At the HSE06 level, an arsenic dangling bond backed by two Ga atoms and one As atom, near an Al₂O₃/GaAs(001) (As-terminated) interface (1.6 Å into the GaAs from interface 2, the lower As-terminated (001) face of GaAs against Al2O3, total charge 0, reaction: As-H → H in one of that atom's back bonds) (remark: one path at one site in one model; the bonds that change differ from those named; the reactants have a lower arrangement; not checked against measurements) shows an energy of the initial state relative to the neutral passivated site alone of 0.29 eV.

According to rev-vdW-DF2 + harmonic transition-state theory, near-surface diffusion of N deeper into Al/Ni-terminated NiAl(110) (N overlayer of areal density 5.7 nm⁻² (4 atoms per cell), most weakly held atom penetrating from its optimal site on the surface to its optimal site no more than 2.15 Å beneath it, remainder left adsorbed) (remark: not checked against measurements) has a decadic logarithm of the 200 °C rate coefficient in s⁻¹ of -1.3, a decadic logarithm of the 300 °C rate coefficient in s⁻¹ of 1.2 and a decadic logarithm of the 400 °C rate coefficient in s⁻¹ of 3.0.

At the DD-RSH-CAM level, a Hᵢ center in ordered Mg₀.₅Zn₀.₅O (Pmc2₁) (chemically ordered alloy) (remark: a lower state may be missing; this method missed its lab check) shows a most positive stable charge state of 1 e and a lowest charge state that is stable of -1 e.

At the r2SCAN ΔSCF on r2SCAN+rVV10 geometries level, a surface Ir atom (bonded to 9 Ir, and to 2 C of the adsorbate; 0.2 Å above the adsorbate-free surface's top heavy atom; one of 2 alike) beside the adsorbed product of the step Ru(EtCp)2 → Ru(EtCp)* + EtCp* on uncovered (111) face of iridium (coverage 0.98 × 10¹⁴ cm⁻²) (remark: its lab check passed, but had no case like this; the product may have lower forms) shows an Ir 4f7/2 binding energy (referenced to the Fermi level, calibrated to one measured line) of 60.62 eV, a ΔEB(Ir 4f7/2) relative to the substrate line of -0.19 eV, an initial-state Ir 4f7/2 chemical shift referenced to the substrate signal of -0.38 eV and a final-state component of the Ir 4f7/2 CLS (referenced to the substrate line) of 0.19 eV.

According to r2SCAN+rVV10, Ta(NMe2)5 adsorbed on Ge(100)-(2×1), with one H on each dimer atom (molecular adsorbate, areal density 0.78 nm⁻²) (remark: not checked against measurements; at best metastable, as a reacted form is lower in r2SCAN+rVV10) has an adsorption energy E_ads (negative = exothermic) of -0.84 eV.

At the r2SCAN + Kubo-Greenwood on PBEsol geometries level, randomly placed Mo atoms on Ta sites in TaC (Fm-3m) (12.0 per 100 lattice sites, or 24% of the Ta sites, atoms at rest, averaged over directions) shows a residual electrical resistivity of 74.0 micro-ohm cm and a specific residual resistivity of the defects ρ0/c of 6.2 μΩ cm per % of sites.

According to HSE06, Sn on Si's site next to Zn on Si's site in diamond cubic Si (Fd-3m) (in its lowest form at each charge) has a change in charged-state formation energy at EF = VBM, q = -2, hydrostatic ΔV/V = -1.5% of 122 meV, a change in charged-state formation energy at EF = VBM, q = -2, hydrostatic ΔV/V = +1.5% of -123 meV, a ΔE_form (-1% strain, uniaxial stress ∥ [110], q = -2, EF at VBM, most stable orientation) of -105 meV and a ΔE_form (+1% strain, uniaxial stress ∥ [110], q = -2, EF at VBM, most stable orientation) of -132 meV.

At the RPBE//rev-vdW-DF2 level, the dissociation of adsorbed H₂O into adsorbed OH and H on I-precovered Mo(321) (6.3 I atoms per nm²) (slab cell with a surface area of 1.11 nm²) shows an activation energy (Ea) relative to the adsorbed reactant state of 0.57 eV, a reverse Ea relative to isolated adsorbed products of 1.56 eV and a transition-state energy relative to that on the clean surface, both referenced to the gas phase of 0.36 eV.

According to HSE06, a Ru_Al center in wurtzite aluminium nitride (charge +2, spin 1/2, about Cs symmetry, nucleus: Al with 4 N at 1.85 to 2.01 Å, 3.03 Å from the atom with the most spin) (remark: the isotropic part lacks core polarization) has an a_iso(²⁷Al) of 18.0 MHz and an axial part b of the aluminum-27 hyperfine interaction (A∥ = A_iso + 2b) of 3.19 MHz.

At the HISS level, interstitial F in a non-crystalline In-Ga-Zn mixed oxide (In:Ga:Zn = 1:2:1 by moles of metal) (EF at the CBM, referenced to ½F₂) (remark: a learned potential made the glass; not checked against measurements) shows a formation energy standard deviation among defect sites, charge -1 of 0.23 eV.

According to r2SCAN, C replacing Si at the Si-terminated 3C-SiC(111)/C54 TiSi₂(001) coincidence interface (1 solute per 0.59 nm², 3:7 surface-cell coincidence, twist 10.7°, SiC strain 1.6% and 1%, axes set so that a < b < c) (remark: not checked against measurements; an idealized interface, with no sites tried inside the SiC; the solute relaxes over 1 Å off that site) has a segregation energy from its most stable form, off the lattice sites beside an empty Si site, in bulk TiSi2 (negative if bound) (most stable site) of -2.66 eV.

According to r2SCAN, a Si dangling bond (backed by two Si and one Ge, a centre of the Pb family) near the interface of SiO₂/Si₀.₇₅Ge₀.₂₅(001) interface with the Si₀.₇₅Ge₀.₂₅ strained to Si (0.9 Å into the Si0.75Ge0.25 from interface 1, total charge 0, reaction: Si-F + H2O → Si-OH + HF) (remark: one path at one site in one model; the reactants have a lower arrangement; not checked against measurements) has an Ea (forward) of 0.89 eV and a total-energy change from initial to final state of -0.05 eV.

According to r2SCAN+rVV10, the band of the torsion of CH3 bonded to three Ru (mixed with the rock of CH3 bonded to three Ru; 3 modes per cell) at the reacting site after the step AlMe2* → AlMe* + Me* (earlier: AlMe3 monomer dissociates at its bond to Me) on uncovered (0001) face of ruthenium (1.0 nm² per periodic cell) (remark: such values missed their lab check in r2SCAN+rVV10; one Me had left the Al atom beforehand, which the equation doesn't show; the product may have lower forms) has an intensity-weighted average harmonic wavenumber of 481 1/cm and a harmonic wavenumber after deuteration (H → D) of 341 1/cm.

At the HSE06 level, a near-interface V_Si at SiO₂/4H-SiC(11̄00) (at a depth of 3.7 Å in the 4H-SiC from interface 1, site bound to 4 C) (remark: one site in one model; the defect moves or rebonds away from this site; this method missed its lab check) shows an isotropic hyperfine constant a_iso for C1̄3 on the atom carrying the most spin, charge state 0 of 59.4 MHz.

According to HSE06, the Ge_Si–O_N complex in beta-trisilicon tetranitride (lowest-energy configuration for each charge state) (remark: not checked against measurements) has a (-/+) thermodynamic transition level above the valence band edge of 2.98 eV, a linear pressure coefficient of ε(+1/-1) − E_VBM of 4 meV/GPa and a pressure coefficient of the depth of the (+1/-1) charge transition level below the conduction band edge of 10 meV/GPa.

According to r2SCAN, the B_Ga–Va_Ga complex in cubic gallium(III) antimonide (in the lowest-energy configuration along its migration path) (remark: not checked against measurements) has a lowest of the three principal elastic dipole components, charge -3, Fermi level pinned to the VBM (positive = lattice dilation) of -15.4 eV, a middle eigenvalue of the elastic dipole tensor, charge state -3, EF at the valence band maximum (positive for lattice expansion) of -15.1 eV and a maximum eigenvalue of the elastic dipole tensor Pij for q = -3 and EF = E_VBM (positive = expansive) of -13.1 eV.

According to HSE06 on r2SCAN+rVV10 geometries, layered hexagonal ZnO doped with 16.7 cat% Co, held flat (fully relaxed Zn₄₀Co₈O₄₈ supercell, one special quasi-random structure) (remark: not checked against measurements) has a valence-band maximum relative to that of the wurtzite phase, aligned at the anions of -0.07 eV and an E_CBM − E_CBM(wurtzite), aligned at the anions of 0.07 eV.

According to r2SCAN+rVV10, an N atom (bonded to 2 C and Sn; N-C 1.44 to 1.45 Å, N-Sn 2.03 Å; one of 2 alike) of intact adsorbed Sn(NMe2)4 on bare TiN(100) (coverage 0.86 per nm²) (remark: at best metastable, as a reacted form is lower) has a height above the topmost non-hydrogen atom of the adsorbate-free surface of 3.9 Å.

According to ωB97M-V/SMD//B3LYP-D4, Si–N scission by 2 HF(aq) in the Si(CH₂SiH₃)(OH)₂-NHSiH₃ cluster representing SiCN (3 additional explicit water molecules, 1 M preassociated etchant, associative pathway) (remark: this method missed its lab check) has an electronic complexation energy (reactant complex minus separated reactants) of -47.1 kJ/mol, an electronic energy of the Si–F bond-forming first transition state with respect to the separated reactants of -26.5 kJ/mol, an electronic energy of the intermediate adduct with respect to the isolated reactants of -83.1 kJ/mol, an electronic energy of the second saddle point (Si-N breaking) relative to the separated-reactant asymptote of -75.3 kJ/mol and a product complex (PC) electronic energy relative to infinitely separated reactants of -118.9 kJ/mol.

According to RPBE on rescaled r2SCAN geometries, a suspended (101̄0)-oriented film, 1.12 nm in thickness, of molybdenum monophosphide (MoP) (P6̄m2) (8 atomic layers thick, different top and bottom surfaces, ordered adsorption of O (9.7 atoms/nm²) on the P-terminated top only, conduction along [12̄10] at 300 K) (remark: not checked against measurements) has a width-normalized ballistic conductance at ΔEF = -0.2 eV of 6.85 G₀/nm, a width-normalized ballistic conductance at ΔEF = -0.1 eV of 7.04 G₀/nm, a width-normalized ballistic conductance at ΔEF = +0.1 eV of 7.27 G₀/nm and a width-normalized ballistic conductance at ΔEF = +0.2 eV of 7.19 G₀/nm.

At the RPBE//r2SCAN+rVV10 level, the reaction B(C2H5)3(g) → B(C2H5)2* + C2H5* (dissociative adsorption; B(C2H5)2 goes to the In adatom and C2H5 to the In rest atom) at an adatom and the nearest rest atom (bare In and bare In) on clean InN(0001)-2×2 with In adatoms (1.30 nm² cell) (remark: not checked against measurements; its electronic state is in doubt; the path was followed in a higher electronic state; the surface has already gained unpaired spins) shows an E_ads of the unreacted molecule (negative = bound) of 0.47 eV.

At the HSE06 on r2SCAN geometries level, a Ga atom (bonded to 4 O; 3.21 Å from the defect) at an O vacancy holding one H (charge +1; as H on metal; the missing O was bonded to 1 In, 1 Ga and 1 Zn; nearest metals Ga at 1.8 Å, Zn at 1.9 Å, In at 2.3 Å, Ga at 3.2 Å and Ga at 3.5 Å) in amorphous In-Ga-Zn-O (In:Ga:Zn = 3:2:1) (remark: such values missed their lab check; a learned potential made the glass; the sign means little, as η is near 1) shows a gallium-71 quadrupolar coupling C_Q of 19.0 MHz.

At the r2SCAN molecular dynamics level, one impact of a neutral 35 eV Ar atom on (100)-oriented Si₀.₅Ge₀.₅ (2×1 surface reconstruction, termination of 1 Cl/dimer atom) (polar angle 0°, aim offset 0.1 Å from the middle of the largest open gap between the top atoms, incoming line 1.85 Å from Ge (1.2 Å below top) and 0.23 Å from Ge (2.5 Å below top), 0 K substrate, depths below the host's highest atom, negative above it) (remark: the slab is thin for this impact; one trajectory, not a mean) shows a projectile depth in the 234.2 fs snapshot of -5.09 Å.

According to r2SCAN, a Mn_Si center in 3C-carborundum (total magnetic moment 3 μB for q = 0 and 4 μB for q = -1) (remark: such energies were too low in their lab check) has a vertical photoionisation energy for electron release from charge state -1 of 0.54 eV and a vertical optical emission energy, defect to valence band, charge -1 before capture of 1.19 eV.

At the ωB97M-V/SMD//B3LYP-D4 level, acid hydrolysis of the Ge–O bond in Ge(OH)₃-OSiH₃ (a cluster model of SiGe oxide) with aqueous H₃O⁺ (no explicit water beyond the model, etchant concentration 1 mol·L⁻¹, associative mechanism) (remark: this method missed its lab check; with so few waters the separated reactants lie too high, so the etchant seems too reactive) shows a G(reactant complex) − G(separated reactants) at 25 °C of -1.0 kJ/mol, a ΔG‡(TS1) vs. separated reactants (Ge–O formation + H transfer, 25 °C) of 51.0 kJ/mol, a G_rel of the intermediate (adduct, 25 °C, separated reactants as reference) of 11.7 kJ/mol and a relative Gibbs energy of the post-reaction complex (25 °C, separated reactants as zero) of 19.2 kJ/mol.

According to HSE06, an Al vacancy near the interface of a Si₃N₄ layer on the polar faces of Al₀.₂₅Ga₀.₇₅N (3.2 Å into the Al0.25Ga0.75N from interface 1, the metal face, (0001), of Al0.25Ga0.75N against Si3N4, at a site bonded to 4 N, Fermi level at the VBM of Al0.25Ga0.75N, against fcc Al) (remark: one site in one model; the defect moves or rebonds away from this site; a hybrid's energy for a metal is a doubtful reference; not checked against measurements) has a formation energy for a defect charge of -1 of 10.77 eV and a formation energy for a defect charge of -2 of 12.60 eV.

According to r2SCAN, an In atom (with a share of the trapped electrons; neighbours O at 2.09, 2.18, 2.23 and 2.42 Å; nearest metal Ga at 2.58 Å; 3.24 Å from the defect) at an O vacancy holding one H (charge -1; as H on metal; the missing O was bonded to 3 Ga; nearest metals Ga at 1.7 Å, Ga at 1.8 Å, Ga at 2.2 Å, In at 3.2 Å and Ga at 3.4 Å) in a-InGaO (In:Ga = 1:5) (remark: such values missed their lab check, which had only other elements; a learned potential made the glass; metals trap two of the electrons, and in HSE06 such forms are almost never as stable as charge +1) has a ¹¹⁵In quadrupolar coupling constant C_Q of -321 MHz and a quadrupole asymmetry parameter η of 0.71.

According to transition-state theory with Eckart tunneling on r2SCAN-D4//ωB97X-D3(BJ), the gas-phase protolysis Ti(NH2)Cl3 + NH3 → Ti(NH2)2Cl2 + HCl (remark: the same calculation in ωB97M-V missed its lab check on rates) has a log₁₀[k∞(100 °C)/(cm³ molec⁻¹ s⁻¹)] of -21.5, a log₁₀[k∞(200 °C)/(cm³ molec⁻¹ s⁻¹)] of -19.9, a log₁₀[k∞(300 °C)/(cm³ molec⁻¹ s⁻¹)] of -18.9 and a log₁₀[k∞(400 °C)/(cm³ molec⁻¹ s⁻¹)] of -18.1.

At the PBEsol level, the band of the antisymmetric C-H stretch of CH3 bonded to N (the 3rd highest in wavenumber of 3 such; 2 modes per cell) at the reacting site after the step SiMe2(NMe2)2 → SiMe2(NMe2)* + NMe2* on clean (1̄11) facet of m-HfO₂ (1.3 nm² per periodic cell) (remark: not checked against measurements; the product may have lower forms; rough, from few k-points) shows an in-plane IR intensity per cell (x + y) of 48 km/mol.

According to LAK on r2SCAN geometries, a Ga atom (with a share of the trapped electrons; neighbours O at 1.88, 1.90 and 1.96 Å; nearest metal In at 2.71 Å; 1.75 Å from the defect) at an O vacancy with one H 2.7 Å away (charge -1; as H on metal; the missing O was bonded to 2 In and 1 Ga; the metals nearest to the vacant site are In at 1.5 Å, Ga at 1.7 Å, In at 2.9 Å, Zn at 3.2 Å and In at 3.3 Å) in amorphous In-Ga-Zn-O (In:Ga:Zn = 3:1:1) (remark: such values missed their lab check; a learned potential made the glass; metals trap two of the electrons, and in HSE06 such forms are almost never as stable as charge +1; includes a lasting rearrangement of the glass) has a gallium-71 quadrupolar coupling C_Q of -11.1 MHz and a quadrupole asymmetry parameter η of 0.23.

According to r2SCAN ΔSCF, an O atom (of a hydroxyl; neighbours Ga at 1.91 Å (which has 4 O), Zn at 2.06 Å (4 O), Zn at 2.15 Å (4 O); H at 0.980 Å; 0.98 Å from the defect) at interstitial H (charge -1; as a hydroxyl; nearest metals Ga at 2.4 Å, Zn at 2.4 Å, Zn at 2.5 Å, Zn at 2.6 Å and Zn at 2.7 Å) in a-GaZnO (Ga:Zn = 1:2) (remark: a learned potential made the glass; metals trap two of the electrons, and in HSE06 such forms are almost never as stable as charge +1; without the cell's charged background, about 0.2 eV higher per unit of positive charge) has a ΔBE(O 1s) relative to the O mean in the defect-free film of 1.87 eV.

According to CCSD(T)//ωB97X-D3(BJ), the gas-phase dissociation SiCl3(NEt2) → SiCl3 + NEt2 (remark: not checked against measurements) has a 0 K bond dissociation energy of 4.26 eV.